Relaxed structures from a DFT study of Ru(acac)2(CO)2 adsorbed on Ru(10-15) precovered with 10.6 B per nm²

They can include metastable forms and reference structures, such as a clean host or a free molecule. Learned potentials proposed many of the starting structures, and made any amorphous part.

A slab (B18C12H14O6Ru101), relaxed in rev-vdW-DF2 with the first 50 atoms held:
151
Lattice="14.2115 0 0 -6.4626 11.9131 0 0 0 27.5" pbc="T T F"
Ru 7.378 0.919 6
Ru 6.086 3.301 6
Ru 4.793 5.684 6
Ru 3.501 8.067 6
Ru 2.208 10.449 6
Ru 0.273 0.148 6.134
Ru -1.02 2.53 6.134
Ru -2.312 4.913 6.134
Ru -3.605 7.296 6.134
Ru -4.897 9.678 6.134
Ru 4.793 1.058 6.803
Ru 3.501 3.441 6.803
Ru 2.208 5.824 6.803
Ru 0.916 8.206 6.803
Ru -0.377 10.589 6.803
Ru 11.899 0.287 6.937
Ru 10.607 2.67 6.937
Ru 9.314 5.053 6.937
Ru 8.022 7.435 6.937
Ru 6.729 9.818 6.937
Ru 2.208 1.198 7.607
Ru 0.916 3.581 7.607
Ru -0.377 5.963 7.607
Ru -1.669 8.346 7.607
Ru -2.962 10.729 7.607
Ru 9.314 0.427 7.741
Ru 8.022 2.81 7.741
Ru 6.729 5.192 7.741
Ru 5.437 7.575 7.741
Ru 4.144 9.957 7.741
Ru -0.377 1.338 8.41
Ru -1.669 3.72 8.41
Ru -2.962 6.103 8.41
Ru -4.254 8.485 8.41
Ru -5.547 10.868 8.41
Ru 6.729 0.567 8.544
Ru 5.437 2.949 8.544
Ru 4.144 5.332 8.544
Ru 2.852 7.714 8.544
Ru 1.559 10.097 8.544
Ru 11.25 1.477 9.214
Ru 9.957 3.86 9.214
Ru 8.665 6.242 9.214
Ru 7.372 8.625 9.214
Ru 6.08 11.008 9.214
Ru 4.144 0.706 9.348
Ru 2.852 3.089 9.348
Ru 1.559 5.471 9.348
Ru 0.267 7.854 9.348
Ru -1.026 10.237 9.348
Ru 8.627 1.59 9.996
Ru 7.332 3.98 10.003
Ru 6.05 6.35 10.009
Ru 4.759 8.743 10.005
Ru 3.456 11.122 10.012
Ru 1.545 0.835 10.141
Ru -1.015 5.596 10.148
Ru -2.326 7.985 10.145
Ru 0.258 3.232 10.163
Ru -3.636 10.356 10.157
Ru 4.789 4.126 10.843
Ru 0.907 11.278 10.849
Ru 6.067 1.756 10.889
Ru 10.583 5.733 10.942
Ru 3.533 6.545 10.886
Ru 2.21 8.905 10.925
Ru 13.162 0.954 10.958
Ru 11.906 3.383 10.977
Ru 9.307 8.14 10.984
Ru 7.995 10.504 10.985
Ru 3.468 1.851 11.58
Ru 9.293 3.487 11.612
Ru 2.203 4.271 11.629
Ru 8.043 5.889 11.649
Ru 0.905 6.682 11.645
Ru 6.712 8.252 11.619
Ru -0.402 9.051 11.599
Ru 5.434 10.634 11.616
Ru 10.583 1.128 11.666
Ru -1.753 11.404 11.66
Ru 0.823 1.982 12.467
Ru -0.378 4.421 12.466
Ru -1.739 6.71 12.455
Ru -2.99 9.077 12.524
Ru -4.392 11.558 12.487
Ru 8.1 1.338 12.645
Ru 5.615 6.077 12.646
Ru 2.995 10.862 12.606
Ru 6.88 3.752 12.667
B 2.701 7.224 12.841
B 3.553 5.639 12.89
Ru 4.403 8.553 12.911
B 6.236 0.323 12.979
B 0.912 10.796 12.966
B 5.834 2.041 13.233
Ru 12.432 2.131 13.174
Ru 11.056 4.454 13.209
Ru 9.873 6.872 13.181
Ru 7.171 11.598 13.248
Ru 8.464 9.198 13.258
B 11.405 0.245 13.412
B 10.233 2.338 13.398
Ru 4.16 3.638 13.379
B 8.843 4.926 13.407
B 7.743 7.021 13.426
B 1.63 3.557 13.594
B 0.016 6.705 13.629
B -0.923 8.255 13.608
Ru 1.297 8.6 13.611
B 6.329 9.591 13.585
B -2.881 10.808 13.647
B 2.588 2.085 13.664
B 8.862 3.265 13.743
B 6.334 7.871 13.75
B 4.89 10.524 13.761
Ru 4.24 0.883 13.911
Ru 1.733 5.565 13.988
Ru -0.862 10.318 14.025
H 2.401 11.52 15.212
H 7.507 0.669 15.69
H -1.386 4.486 15.651
O 1.187 9.224 15.683
C 0.581 10.469 15.722
H -0.055 3.313 15.904
H 4.942 6.359 15.875
C 1.539 11.62 15.885
H 4.442 4.645 15.962
H 2.169 4.096 16.221
C 1.863 5.145 16.221
C -0.767 10.618 16.2
C -0.511 4.24 16.273
C 0.452 5.394 16.29
H -1.104 11.656 16.337
C 4.341 5.632 16.439
H -3.508 9.097 16.408
C 2.909 6.084 16.512
O -0.073 6.542 16.53
H -3.346 10.83 16.745
H 1.919 11.629 16.92
O 2.758 7.271 16.971
C -1.536 9.669 16.959
C -3.023 9.833 17.071
H -0.87 4.091 17.306
H 4.745 5.587 17.464
Ru 0.939 8.076 17.468
O -1.028 8.712 17.616
H -3.349 9.628 18.099
C 1.752 9.437 18.459
C 0.787 7.107 19.041
O 2.261 10.222 19.137
O 0.708 6.502 20.022

A slab (B18C12H14O6Ru101), relaxed in rev-vdW-DF2 with the first 50 atoms held:
151
Lattice="14.2115 0 0 -6.4626 11.9131 0 0 0 27.5" pbc="T T F"
Ru 7.378 0.919 6
Ru 6.086 3.301 6
Ru 4.793 5.684 6
Ru 3.501 8.067 6
Ru 2.208 10.449 6
Ru 0.273 0.148 6.134
Ru -1.02 2.53 6.134
Ru -2.312 4.913 6.134
Ru -3.605 7.296 6.134
Ru -4.897 9.678 6.134
Ru 4.793 1.058 6.803
Ru 3.501 3.441 6.803
Ru 2.208 5.824 6.803
Ru 0.916 8.206 6.803
Ru -0.377 10.589 6.803
Ru 11.899 0.287 6.937
Ru 10.607 2.67 6.937
Ru 9.314 5.053 6.937
Ru 8.022 7.435 6.937
Ru 6.729 9.818 6.937
Ru 2.208 1.198 7.607
Ru 0.916 3.581 7.607
Ru -0.377 5.963 7.607
Ru -1.669 8.346 7.607
Ru -2.962 10.729 7.607
Ru 9.314 0.427 7.741
Ru 8.022 2.81 7.741
Ru 6.729 5.192 7.741
Ru 5.437 7.575 7.741
Ru 4.144 9.957 7.741
Ru -0.377 1.338 8.41
Ru -1.669 3.72 8.41
Ru -2.962 6.103 8.41
Ru -4.254 8.485 8.41
Ru -5.547 10.868 8.41
Ru 6.729 0.567 8.544
Ru 5.437 2.949 8.544
Ru 4.144 5.332 8.544
Ru 2.852 7.714 8.544
Ru 1.559 10.097 8.544
Ru 11.25 1.477 9.214
Ru 9.957 3.86 9.214
Ru 8.665 6.242 9.214
Ru 7.372 8.625 9.214
Ru 6.08 11.008 9.214
Ru 4.144 0.706 9.348
Ru 2.852 3.089 9.348
Ru 1.559 5.471 9.348
Ru 0.267 7.854 9.348
Ru -1.026 10.237 9.348
Ru 8.624 1.59 10
Ru 7.321 3.983 10.015
Ru 6.055 6.355 10.013
Ru 4.754 8.755 10.003
Ru 3.454 11.133 10.001
Ru 1.546 0.828 10.14
Ru 0.235 3.238 10.146
Ru -2.321 7.983 10.138
Ru -3.647 10.367 10.149
Ru -1.013 5.607 10.168
Ru 13.148 0.96 10.946
Ru 6.075 1.766 10.898
Ru 4.786 4.129 10.921
Ru 10.589 5.741 10.947
Ru 3.535 6.552 10.865
Ru 2.206 8.91 10.87
Ru 0.896 11.282 10.864
Ru 11.902 3.387 10.979
Ru 9.303 8.137 10.979
Ru 7.994 10.516 10.991
Ru 3.493 1.885 11.6
Ru 9.29 3.496 11.613
Ru 2.186 4.245 11.604
Ru 0.927 6.676 11.644
Ru 6.707 8.265 11.607
Ru -0.431 9.053 11.594
Ru 5.422 10.656 11.612
Ru -1.743 11.389 11.648
Ru 10.576 1.136 11.664
Ru 8.044 5.893 11.653
Ru 0.789 1.984 12.444
Ru -0.397 4.429 12.495
Ru -1.732 6.755 12.481
Ru -3.008 9.09 12.47
Ru -4.422 11.582 12.494
Ru 5.625 6.132 12.643
Ru 2.985 10.842 12.618
Ru 8.105 1.337 12.658
Ru 6.881 3.726 12.668
B 3.604 5.522 12.774
B 2.801 7.122 12.885
Ru 4.397 8.573 12.872
B 6.176 0.4 12.962
B 5.532 2.14 13.002
B 0.967 11.004 13.149
Ru 12.423 2.139 13.176
Ru 11.062 4.457 13.212
Ru 9.881 6.882 13.179
Ru 7.156 11.603 13.25
Ru 8.446 9.208 13.252
B 11.381 0.261 13.419
B 10.222 2.347 13.394
B 8.85 4.934 13.404
B 7.749 7.033 13.42
Ru 1.434 8.636 13.422
B 2.563 1.953 13.52
B -2.839 10.813 13.548
B 1.617 3.511 13.588
Ru 3.978 3.615 13.577
B 0.044 6.616 13.635
B 6.309 9.61 13.607
B 8.841 3.27 13.74
B 6.355 7.908 13.74
B -0.709 8.207 13.684
B 4.882 10.542 13.77
Ru -0.819 10.259 13.917
Ru 1.787 5.537 14.004
Ru 4.246 0.779 14.191
H 4.873 6.575 15.407
H 7.921 0.725 15.687
O 3.822 4.174 15.67
C 3.129 5.375 15.777
H -0.879 3.585 15.863
H 3.476 7.495 16.026
O 3.191 1.205 16.056
C 4.02 6.542 16.098
H -4.212 10.675 16.122
H -0.483 11.273 16.135
C 3.932 0.087 16.178
C 5.363 0.275 16.177
H 7.932 2.453 16.17
C 1.748 5.375 16.191
C 7.57 1.45 16.433
H -0.877 5.275 16.404
H -2.638 9.853 16.358
C 6.076 1.46 16.548
H 1.306 6.343 16.452
C 0.998 4.232 16.633
C -0.5 4.272 16.641
C -3.228 10.747 16.606
O 5.573 2.517 17.063
O 1.524 3.162 17.083
H 4.419 6.434 17.12
Ru 3.56 2.867 17.303
H 7.996 1.182 17.415
H -0.881 3.922 17.611
H -3.373 10.781 17.7
C 3.84 4.232 18.53
C 3.318 1.736 18.76
O 4.008 5.02 19.36
O 3.169 1.055 19.683

A slab (B18C12H14O6Ru101), relaxed in rev-vdW-DF2 with the first 50 atoms held:
151
Lattice="14.2115 0 0 -6.4626 11.9131 0 0 0 27.5" pbc="T T F"
Ru 7.378 0.919 6
Ru 6.086 3.301 6
Ru 4.793 5.684 6
Ru 3.501 8.067 6
Ru 2.208 10.449 6
Ru 0.273 0.148 6.134
Ru -1.02 2.53 6.134
Ru -2.312 4.913 6.134
Ru -3.605 7.296 6.134
Ru -4.897 9.678 6.134
Ru 4.793 1.058 6.803
Ru 3.501 3.441 6.803
Ru 2.208 5.824 6.803
Ru 0.916 8.206 6.803
Ru -0.377 10.589 6.803
Ru 11.899 0.287 6.937
Ru 10.607 2.67 6.937
Ru 9.314 5.053 6.937
Ru 8.022 7.435 6.937
Ru 6.729 9.818 6.937
Ru 2.208 1.198 7.607
Ru 0.916 3.581 7.607
Ru -0.377 5.963 7.607
Ru -1.669 8.346 7.607
Ru -2.962 10.729 7.607
Ru 9.314 0.427 7.741
Ru 8.022 2.81 7.741
Ru 6.729 5.192 7.741
Ru 5.437 7.575 7.741
Ru 4.144 9.957 7.741
Ru -0.377 1.338 8.41
Ru -1.669 3.72 8.41
Ru -2.962 6.103 8.41
Ru -4.254 8.485 8.41
Ru -5.547 10.868 8.41
Ru 6.729 0.567 8.544
Ru 5.437 2.949 8.544
Ru 4.144 5.332 8.544
Ru 2.852 7.714 8.544
Ru 1.559 10.097 8.544
Ru 11.25 1.477 9.214
Ru 9.957 3.86 9.214
Ru 8.665 6.242 9.214
Ru 7.372 8.625 9.214
Ru 6.08 11.008 9.214
Ru 4.144 0.706 9.348
Ru 2.852 3.089 9.348
Ru 1.559 5.471 9.348
Ru 0.267 7.854 9.348
Ru -1.026 10.237 9.348
Ru 8.624 1.59 9.998
Ru 7.334 3.981 10.004
Ru 6.048 6.35 10.011
Ru 4.759 8.745 10.004
Ru 3.458 11.126 10.01
Ru 1.544 0.834 10.143
Ru -1.015 5.59 10.147
Ru -2.329 7.984 10.142
Ru 0.256 3.235 10.166
Ru -3.631 10.361 10.163
Ru 4.788 4.124 10.841
Ru 0.907 11.279 10.843
Ru 6.066 1.757 10.886
Ru 10.581 5.731 10.945
Ru 3.535 6.544 10.879
Ru 2.217 8.912 10.907
Ru 13.162 0.959 10.959
Ru 11.912 3.387 10.984
Ru 9.302 8.139 10.979
Ru 7.994 10.507 10.985
Ru 3.469 1.846 11.576
Ru 9.296 3.488 11.614
Ru 2.207 4.266 11.638
Ru 0.902 6.691 11.624
Ru 6.711 8.255 11.62
Ru -0.406 9.055 11.577
Ru 5.432 10.641 11.619
Ru 10.583 1.133 11.667
Ru 8.037 5.891 11.652
Ru -1.746 11.401 11.678
Ru 0.827 1.985 12.476
Ru -0.375 4.427 12.507
Ru -1.745 6.713 12.453
Ru -2.995 9.088 12.501
Ru -4.382 11.551 12.486
Ru 2.995 10.863 12.601
Ru 8.08 1.326 12.656
Ru 6.885 3.753 12.674
Ru 5.608 6.078 12.665
B 2.718 7.206 12.807
B 3.537 5.606 12.857
Ru 4.392 8.566 12.905
B 0.912 10.865 12.991
B 6.217 0.322 13.071
B 5.834 2.035 13.233
Ru 12.432 2.135 13.179
Ru 11.057 4.457 13.214
Ru 9.869 6.876 13.179
Ru 7.173 11.602 13.245
Ru 8.463 9.203 13.255
B 11.398 0.253 13.42
B 10.226 2.337 13.399
Ru 4.189 3.632 13.378
B 8.845 4.924 13.404
B 7.738 7.034 13.424
Ru 1.364 8.648 13.522
B 2.59 2.141 13.632
B 1.56 3.606 13.607
B 0.019 6.673 13.615
B -0.858 8.235 13.561
B 6.323 9.593 13.577
B 8.853 3.261 13.744
B 6.317 7.87 13.746
B -2.877 10.798 13.684
B 4.89 10.533 13.767
Ru 4.223 0.875 13.918
Ru 1.751 5.627 14.015
Ru -0.865 10.253 14.025
H 8.301 0.021 15.393
O 1.458 9.275 15.536
H 4.054 3.768 15.697
C 0.5 10.284 15.743
H -2.837 7.344 15.751
O 2.284 6.222 16.043
C 1.116 11.595 16.15
C -0.809 9.874 16.194
H 6.808 0.458 16.267
H -3.293 8.982 16.289
H 2.434 3.725 16.439
C 3.436 4.16 16.541
C 3.381 5.653 16.528
C -2.64 8.127 16.506
C -1.192 8.508 16.454
H -1.484 10.639 16.591
O -0.367 7.565 16.723
H 5.915 9.384 16.697
H 6.726 7.787 16.807
C 4.483 6.367 16.972
C 4.584 7.768 17.117
H 1.661 11.484 17.102
H 5.386 5.787 17.169
Ru 1.621 7.976 17.179
C 5.932 8.42 17.223
O 3.587 8.556 17.247
H 3.92 3.807 17.463
H -2.87 7.696 17.492
H 6.151 8.623 18.285
C 1.162 9.277 18.401
C 1.657 6.799 18.628
O 0.893 10.015 19.251
O 1.631 6.093 19.542

A slab (B18C12H14O6Ru101), relaxed in rev-vdW-DF2 with the first 50 atoms held:
151
Lattice="14.2115 0 0 -6.4626 11.9131 0 0 0 27.5" pbc="T T F"
Ru 7.378 0.919 6
Ru 6.086 3.301 6
Ru 4.793 5.684 6
Ru 3.501 8.067 6
Ru 2.208 10.449 6
Ru 0.273 0.148 6.134
Ru -1.02 2.53 6.134
Ru -2.312 4.913 6.134
Ru -3.605 7.296 6.134
Ru -4.897 9.678 6.134
Ru 4.793 1.058 6.803
Ru 3.501 3.441 6.803
Ru 2.208 5.824 6.803
Ru 0.916 8.206 6.803
Ru -0.377 10.589 6.803
Ru 11.899 0.287 6.937
Ru 10.607 2.67 6.937
Ru 9.314 5.053 6.937
Ru 8.022 7.435 6.937
Ru 6.729 9.818 6.937
Ru 2.208 1.198 7.607
Ru 0.916 3.581 7.607
Ru -0.377 5.963 7.607
Ru -1.669 8.346 7.607
Ru -2.962 10.729 7.607
Ru 9.314 0.427 7.741
Ru 8.022 2.81 7.741
Ru 6.729 5.192 7.741
Ru 5.437 7.575 7.741
Ru 4.144 9.957 7.741
Ru -0.377 1.338 8.41
Ru -1.669 3.72 8.41
Ru -2.962 6.103 8.41
Ru -4.254 8.485 8.41
Ru -5.547 10.868 8.41
Ru 6.729 0.567 8.544
Ru 5.437 2.949 8.544
Ru 4.144 5.332 8.544
Ru 2.852 7.714 8.544
Ru 1.559 10.097 8.544
Ru 11.25 1.477 9.214
Ru 9.957 3.86 9.214
Ru 8.665 6.242 9.214
Ru 7.372 8.625 9.214
Ru 6.08 11.008 9.214
Ru 4.144 0.706 9.348
Ru 2.852 3.089 9.348
Ru 1.559 5.471 9.348
Ru 0.267 7.854 9.348
Ru -1.026 10.237 9.348
Ru 8.629 1.59 9.998
Ru 7.327 3.983 10
Ru 6.053 6.353 10.007
Ru 4.761 8.743 10.005
Ru 3.451 11.125 10.016
Ru -1.019 5.588 10.142
Ru -2.323 7.995 10.136
Ru 1.552 0.833 10.157
Ru 0.254 3.237 10.163
Ru -3.636 10.36 10.155
Ru 6.077 1.763 10.861
Ru 4.786 4.13 10.861
Ru 10.575 5.728 10.941
Ru 3.528 6.551 10.892
Ru 2.202 8.915 10.864
Ru 0.907 11.28 10.874
Ru 13.163 0.956 10.958
Ru 11.904 3.384 10.975
Ru 9.313 8.137 10.989
Ru 7.99 10.507 10.986
Ru 3.483 1.865 11.603
Ru 9.288 3.491 11.613
Ru 2.194 4.268 11.632
Ru 0.909 6.691 11.607
Ru 6.709 8.248 11.621
Ru -0.356 9.062 11.614
Ru 5.423 10.637 11.613
Ru 10.58 1.128 11.665
Ru 8.036 5.886 11.651
Ru -1.75 11.397 11.685
Ru -1.761 6.721 12.442
Ru 0.824 1.988 12.467
Ru -0.377 4.42 12.478
Ru -3.003 9.075 12.505
Ru -4.394 11.563 12.491
Ru 6.853 3.732 12.637
Ru 2.992 10.864 12.641
Ru 8.107 1.349 12.654
Ru 5.609 6.075 12.663
B 2.705 7.234 12.831
B 6.282 0.249 12.896
B 3.539 5.656 12.904
Ru 4.419 8.55 12.912
B 0.911 10.646 12.979
B 5.742 1.985 13.052
Ru 12.434 2.139 13.173
Ru 11.06 4.451 13.206
Ru 9.866 6.865 13.185
Ru 7.166 11.6 13.247
Ru 8.465 9.194 13.254
B 11.404 0.257 13.412
B 10.229 2.333 13.398
Ru 4.121 3.665 13.394
B 8.836 4.92 13.407
B 7.737 7.012 13.429
B -0.001 6.738 13.548
B -0.918 8.319 13.485
B 2.596 2.011 13.639
B 1.7 3.521 13.645
B 6.344 9.595 13.593
B -2.792 10.8 13.588
B 8.858 3.264 13.741
Ru 1.33 8.536 13.749
B 4.914 10.532 13.743
B 6.339 7.875 13.757
Ru 1.706 5.576 13.927
Ru 4.247 0.844 14.029
Ru -0.798 10.36 14.175
H 7.076 2.37 15.549
C 5.407 1.038 15.843
C 0.662 8.3 15.807
O -0.291 11.794 15.801
H 2.811 8.036 15.858
C 2.019 8.794 15.898
O -0.379 9.21 15.945
H -0.643 6.571 16.019
H -4.861 10.696 15.989
H 5.58 3.175 16.095
C 4.014 0.917 16.214
C 6.196 2.268 16.196
H 1.117 6.199 16.161
H 4.516 9.568 16.249
H 4.034 11.284 16.232
H 1.417 0.52 16.325
H 3.46 1.837 16.418
C 0.321 6.945 16.388
C 2.422 9.953 16.644
C 3.875 10.315 16.732
C -4.571 11.509 16.678
C -3.076 11.623 16.692
H 6.545 2.198 17.241
O -2.454 10.627 17.192
O 1.662 10.666 17.374
H 0.27 7.015 17.489
Ru -0.396 10.599 17.486
H -4.933 11.239 17.68
H 4.155 10.438 17.787
C 6.037 0.021 18.785
C -0.493 9.362 18.882
O 6.013 0.822 19.619
O -0.555 8.599 19.748
